DFT results

## AlN, complex formed by a Ti dopant on an Al site and a Ge dopant on an Al site, minimum-energy configuration at every charge state
DFT-HSE06 results
remark: not checked against measurements
lowest principal value of the elastic dipole tensor for q = -1, E$_F$ = E$_{VBM}$ (positive = expansive): 6.8 eV
middle eigenvalue of the elastic dipole tensor, charge state -1, E$_F$ at the valence band maximum (positive for lattice expansion): 17.5 eV
largest elastic dipole eigenvalue at charge -1, Fermi energy at the valence-band maximum (positive if the lattice expands): 21.4 eV

## 4H-SiC [P63mc], Ga on Si's site next to a vacancy of C, in its lowest form at each charge
DFT-r2SCAN results
remark: not checked against measurements
lowest principal value of the elastic dipole tensor for q = -1, E$_F$ = E$_{VBM}$ (positive = expansive): -7.0 eV
middle eigenvalue of the elastic dipole tensor, charge state -1, E$_F$ at the valence band maximum (positive for lattice expansion): -3.2 eV
largest elastic dipole eigenvalue at charge -1, Fermi energy at the valence-band maximum (positive if the lattice expands): 16.6 eV

## zinc-blende GaAs [F-43m], Se on As's site next to a vacancy of As, in the lowest form on its migration path
DFT-r2SCAN results
remark: a rival form or path lies close; this method missed its lab check
lowest principal value of the elastic dipole tensor for q = -2, E$_F$ = E$_{VBM}$ (positive = expansive): -11.1 eV
middle eigenvalue of the elastic dipole tensor, charge state -2, E$_F$ at the valence band maximum (positive for lattice expansion): 0.4 eV
largest elastic dipole eigenvalue at charge -2, Fermi energy at the valence-band maximum (positive if the lattice expands): 1.4 eV

## cubic Y2O3 [Ia-3], La on Y's site next to a vacancy of Y, in the lowest form on its migration path
DFT-HSE06 results
remark: a rival form or path lies close; not checked against measurements
lowest principal value of the elastic dipole tensor for q = -3, E$_F$ = E$_{VBM}$ (positive = expansive): 14.9 eV
middle eigenvalue of the elastic dipole tensor, charge state -3, E$_F$ at the valence band maximum (positive for lattice expansion): 19.8 eV
largest elastic dipole eigenvalue at charge -3, Fermi energy at the valence-band maximum (positive if the lattice expands): 27.6 eV

## diamond cubic Si [Fd-3m], Ga on Si's site next to interstitial Fe, in its lowest form at each charge
DFT-r2SCAN results
algebraically smallest eigenvalue of P$_{ij}$, the elastic dipole tensor, in the 0 charge state (positive if the crystal expands): 3.0 eV
intermediate eigenvalue of the elastic dipole tensor in charge state 0 (positive for lattice expansion): 3.0 eV
maximum eigenvalue of the elastic dipole tensor P$_{ij}$ for q = 0 (positive = expansive): 4.2 eV

## monoclinic HfO2 [P21/c], F on O's site next to Nb on Hf's site, in its lowest form at each charge
DFT-r2SCAN results
remark: the supercell may bias an open shell's anisotropy; not checked against measurements
lowest principal value of the elastic dipole tensor for q = +1, E$_F$ = E$_{VBM}$ (positive = expansive): -5.4 eV
middle eigenvalue of the elastic dipole tensor, charge state +1, E$_F$ at the valence band maximum (positive for lattice expansion): -0.8 eV
largest elastic dipole eigenvalue at charge +1, Fermi energy at the valence-band maximum (positive if the lattice expands): 2.0 eV

## α-Al$_2$O$_3$ [R-3c, no. 167], complex formed by a Ca dopant on an Al site and a Ca dopant on an Al site, minimum-energy configuration at every charge state
DFT-r2SCAN results
remark: the supercell may bias an open shell's anisotropy; not checked against measurements
lowest principal value of the elastic dipole tensor for q = -1, E$_F$ = E$_{VBM}$ (positive = expansive): 21.9 eV
middle eigenvalue of the elastic dipole tensor, charge state -1, E$_F$ at the valence band maximum (positive for lattice expansion): 43.3 eV
largest elastic dipole eigenvalue at charge -1, Fermi energy at the valence-band maximum (positive if the lattice expands): 50.0 eV

## wurtzite GaN [P63mc], Be on Ga's site next to Be on Ga's site, in its lowest form at each charge
DD-r²SCAN results
remark: the pair may not be bound; not checked against measurements
lowest principal value of the elastic dipole tensor for q = -2, E$_F$ = E$_{VBM}$ (positive = expansive): -18.4 eV
middle eigenvalue of the elastic dipole tensor, charge state -2, E$_F$ at the valence band maximum (positive for lattice expansion): -17.9 eV
largest elastic dipole eigenvalue at charge -2, Fermi energy at the valence-band maximum (positive if the lattice expands): -12.1 eV

## bixbyite In$_2$O$_3$ [Ia-3, no. 206], complex formed by a Zn dopant on an In site and a Mg dopant on an In site, minimum-energy configuration at every charge state
DD-r²SCAN results
remark: not checked against measurements
algebraically smallest eigenvalue of P$_{ij}$, the elastic dipole tensor, in the 0 charge state (positive if the crystal expands): -13.0 eV
intermediate eigenvalue of the elastic dipole tensor in charge state 0 (positive for lattice expansion): -8.0 eV
maximum eigenvalue of the elastic dipole tensor P$_{ij}$ for q = 0 (positive = expansive): -4.4 eV

## alpha-quartz SiO2 [P3221], Al on Si's site next to C on Si's site, in its lowest form at each charge
DFT-r2SCAN results
remark: not checked against measurements
lowest principal value of the elastic dipole tensor for q = -1, E$_F$ = E$_{VBM}$ (positive = expansive): -6.6 eV
middle eigenvalue of the elastic dipole tensor, charge state -1, E$_F$ at the valence band maximum (positive for lattice expansion): -4.8 eV
largest elastic dipole eigenvalue at charge -1, Fermi energy at the valence-band maximum (positive if the lattice expands): 0.4 eV

## MgO [Fm-3m], Li on Mg's site next to Li on Mg's site, in its lowest form at each charge
DD-r²SCAN results
remark: the supercell may bias an open shell's anisotropy; not checked against measurements
lowest principal value of the elastic dipole tensor for q = -1, E$_F$ = E$_{VBM}$ (positive = expansive): -1.6 eV
middle eigenvalue of the elastic dipole tensor, charge state -1, E$_F$ at the valence band maximum (positive for lattice expansion): 1.1 eV
largest elastic dipole eigenvalue at charge -1, Fermi energy at the valence-band maximum (positive if the lattice expands): 4.0 eV

## rhombohedral LaAlO$_3$, complex formed by a N dopant on an O site and a Ca dopant on a La site, minimum-energy configuration at every charge state
DD-r²SCAN results
remark: rough, as the host's stress is far from linear; the supercell may bias an open shell's anisotropy; depends on the cell's size; not checked against measurements
lowest principal value of the elastic dipole tensor for q = +3, E$_F$ = E$_{VBM}$ (positive = expansive): 3.8 eV
middle eigenvalue of the elastic dipole tensor, charge state +3, E$_F$ at the valence band maximum (positive for lattice expansion): 10.1 eV
largest elastic dipole eigenvalue at charge +3, Fermi energy at the valence-band maximum (positive if the lattice expands): 23.8 eV

## A-type La$_2$O$_3$, complex formed by a Zr dopant on a La site and an Y dopant on a La site, minimum-energy configuration at every charge state
DD-r²SCAN results
remark: not checked against measurements
lowest principal value of the elastic dipole tensor for q = +1, E$_F$ = E$_{VBM}$ (positive = expansive): -14.7 eV
middle eigenvalue of the elastic dipole tensor, charge state +1, E$_F$ at the valence band maximum (positive for lattice expansion): -13.6 eV
largest elastic dipole eigenvalue at charge +1, Fermi energy at the valence-band maximum (positive if the lattice expands): -4.0 eV

## hexagonal GeO$_2$, Cl interstitial, at the energy minimum of the migration path
DFT-PBEsol results
remark: a rival form or path lies close; not checked against measurements
lowest principal value of the elastic dipole tensor for q = -1, E$_F$ = E$_{VBM}$ (positive = expansive): 5.5 eV
middle eigenvalue of the elastic dipole tensor, charge state -1, E$_F$ at the valence band maximum (positive for lattice expansion): 6.4 eV
largest elastic dipole eigenvalue at charge -1, Fermi energy at the valence-band maximum (positive if the lattice expands): 10.3 eV

## ordered Hf$_{0.5}$Zr$_{0.5}$O$_2$ [Pc, no. 7], complex formed by an O monovacancy and a Mg dopant on a Hf site, ordered phase of the alloy, minimum-energy defect configuration at each q
DFT-r2SCAN results
remark: not checked against measurements
lowest principal value of the elastic dipole tensor for q = -2, E$_F$ = E$_{VBM}$ (positive = expansive): -5.3 eV
middle eigenvalue of the elastic dipole tensor, charge state -2, E$_F$ at the valence band maximum (positive for lattice expansion): -2.1 eV
largest elastic dipole eigenvalue at charge -2, Fermi energy at the valence-band maximum (positive if the lattice expands): 4.4 eV

## sinoite (Si$_2$N$_2$O), complex formed by a H interstitial and a N-on-O antisite, minimum-energy configuration at every charge state
HSEsol results
remark: not checked against measurements
algebraically smallest eigenvalue of P$_{ij}$, the elastic dipole tensor, in the 0 charge state (positive if the crystal expands): -1.7 eV
intermediate eigenvalue of the elastic dipole tensor in charge state 0 (positive for lattice expansion): 0.4 eV
maximum eigenvalue of the elastic dipole tensor P$_{ij}$ for q = 0 (positive = expansive): 3.5 eV

## monoclinic ZrO$_2$, complex formed by a Ta dopant on a Zr site and a Sc dopant on a Zr site, minimum-energy configuration at every charge state
DFT-r2SCAN results
remark: the supercell may bias an open shell's anisotropy; not checked against measurements
lowest principal value of the elastic dipole tensor for q = -1, E$_F$ = E$_{VBM}$ (positive = expansive): -7.3 eV
middle eigenvalue of the elastic dipole tensor, charge state -1, E$_F$ at the valence band maximum (positive for lattice expansion): -5.0 eV
largest elastic dipole eigenvalue at charge -1, Fermi energy at the valence-band maximum (positive if the lattice expands): 0.0 eV

## cubic BAs [F-43m, no. 216], Au interstitial, at the energy minimum of the migration path
DFT-PBEsol results
remark: not checked against measurements
lowest principal value of the elastic dipole tensor for q = +1, E$_F$ = E$_{VBM}$ (positive = expansive): 16.5 eV
middle eigenvalue of the elastic dipole tensor, charge state +1, E$_F$ at the valence band maximum (positive for lattice expansion): 20.1 eV
largest elastic dipole eigenvalue at charge +1, Fermi energy at the valence-band maximum (positive if the lattice expands): 33.1 eV

## CuAu-I ordered In$_{0.5}$Ga$_{0.5}$As [P-4m2, no. 115], In-on-As antisite, ordered phase of the alloy, minimum-energy defect configuration at each q
DD-r²SCAN results
remark: the spin is unsure; not checked against measurements
lowest principal value of the elastic dipole tensor for q = +1, E$_F$ = E$_{VBM}$ (positive = expansive): -1.6 eV
middle eigenvalue of the elastic dipole tensor, charge state +1, E$_F$ at the valence band maximum (positive for lattice expansion): 5.9 eV
largest elastic dipole eigenvalue at charge +1, Fermi energy at the valence-band maximum (positive if the lattice expands): 14.3 eV

## wurtzite ZnO [P63mc], Os on Zn's site, in its lowest form at each charge
DD-r²SCAN results
remark: the spin is unsure; not checked against measurements
lowest principal value of the elastic dipole tensor for q = +1, E$_F$ = E$_{VBM}$ (positive = expansive): 3.0 eV
middle eigenvalue of the elastic dipole tensor, charge state +1, E$_F$ at the valence band maximum (positive for lattice expansion): 8.2 eV
largest elastic dipole eigenvalue at charge +1, Fermi energy at the valence-band maximum (positive if the lattice expands): 14.5 eV

## Ge, complex formed by a F interstitial and S at a substitutional site, minimum-energy configuration at every charge state
DD-r²SCAN results
lowest principal value of the elastic dipole tensor for q = -1, E$_F$ = E$_{VBM}$ (positive = expansive): -1.3 eV
middle eigenvalue of the elastic dipole tensor, charge state -1, E$_F$ at the valence band maximum (positive for lattice expansion): 7.4 eV
largest elastic dipole eigenvalue at charge -1, Fermi energy at the valence-band maximum (positive if the lattice expands): 11.1 eV

## zircon (ZrSiO$_4$), complex formed by a N dopant on an O site and a F dopant on an O site, minimum-energy configuration at every charge state
DD-r²SCAN results
remark: the supercell may bias an open shell's anisotropy; not checked against measurements
lowest principal value of the elastic dipole tensor for q = +1, E$_F$ = E$_{VBM}$ (positive = expansive): -0.2 eV
middle eigenvalue of the elastic dipole tensor, charge state +1, E$_F$ at the valence band maximum (positive for lattice expansion): 6.0 eV
largest elastic dipole eigenvalue at charge +1, Fermi energy at the valence-band maximum (positive if the lattice expands): 11.4 eV

## AlAs, complex formed by a Si dopant on an Al site and an O dopant on an As site, minimum-energy configuration at every charge state
DFT-r2SCAN results
remark: the pair may not be bound; not checked against measurements
lowest principal value of the elastic dipole tensor for q = +2, E$_F$ = E$_{VBM}$ (positive = expansive): -10.8 eV
middle eigenvalue of the elastic dipole tensor, charge state +2, E$_F$ at the valence band maximum (positive for lattice expansion): 0.0 eV
largest elastic dipole eigenvalue at charge +2, Fermi energy at the valence-band maximum (positive if the lattice expands): 0.9 eV

## C [Fd-3m, no. 227], complex formed by a monovacancy and O at a substitutional site, minimum-energy configuration at every charge state
DFT-HSE06 results
remark: the spin is unsure
lowest principal value of the elastic dipole tensor for q = -1, E$_F$ = E$_{VBM}$ (positive = expansive): -5.5 eV
middle eigenvalue of the elastic dipole tensor, charge state -1, E$_F$ at the valence band maximum (positive for lattice expansion): 5.8 eV
largest elastic dipole eigenvalue at charge -1, Fermi energy at the valence-band maximum (positive if the lattice expands): 19.6 eV